DFT results

compound; symmetry; system; theory; directionally averaged tensile surface stress [N/m]
NiGe; C2/m; (312̄)-oriented surface, 2 Ge termination above Ni; r2SCAN; 2.6
Y₃Pd₂₀P₆; Fm3̄m; (110)-oriented surface, Pd termination above Pd₂P₂, 4 Pd and Y₃Pd₆P₂; r2SCAN; 1.7
DyCrO₄ zircon; -; (110)-oriented surface, 2 O termination above DyCr; r2SCAN; 1.4
Sc₅SbS₄; Immm; (001)-oriented surface, a half-occupied layer of ScSb termination above S; r2SCAN; 2.1
Nb₂PdSe₂S₄; C2/m; (401̄)-oriented surface, Se termination above S, Nb, S and Pd; r2SCAN+rVV10; 0.4
Sc₂Te; Pnma; (001)-oriented surface, Te (out of ScTe) termination above Sc (out of ScTe), Sc, Sc, Sc, Te, Sc, Te, 2 Sc, Te, Sc, Te, Sc, Sc, Sc, ScTe, ScTe and Sc; r2SCAN; 0.8
CuInTeS; I212121; (001) surface, ending in half a plane of Te over In; r2SCAN+rVV10; 0.9
NiInGaF₆; P312; (0001)-oriented surface, a half-occupied layer of In termination above 3 F; r2SCAN+U; 0.2
W; Pm3̄n; (110)-oriented surface, a half-occupied layer of W termination above W; r2SCAN; 3.9
SrPd; Cmcm; (110)-oriented surface, Sr termination above Pd; r2SCAN; 1.0
Bi₂AsS₂; C2/m; (203̄)-oriented surface, S termination above S and As; r2SCAN+rVV10; 0.2
Ba₆Ga₂O; P2₁/c; (010)-oriented surface, Ba termination above Ba and Ga; r2SCAN; 0.5